aluminum nitride, Ga_Al–C_N pair, charge +1, spin 1, about C1 symmetry, nucleus: Al with 3 N at 1.85 Å and 1 C at 2.15 Å, 2.15 Å from the atom with the most spin
functional: DD-PBE0 on HSE06 geometries
remark: the isotropic part lacks core polarization
²⁷Al isotropic hyperfine coupling constant: -12.2 MHz
²⁷Al dipolar hyperfine coupling b (A∥ = a_iso + 2b): 7.54 MHz

alpha-alumina (space group R3̄c), V_O–Zn_Al pair, charge 0, spin 1/2, about C1 symmetry, nucleus: Al with 5 O at 1.79 to 1.98 Å, 2.79 Å from the atom with the most spin
functional: hybrid DFT (HSE06)
remark: the isotropic part lacks core polarization
²⁷Al isotropic hyperfine coupling constant: 22.7 MHz
²⁷Al dipolar hyperfine coupling b (A∥ = a_iso + 2b): 4.96 MHz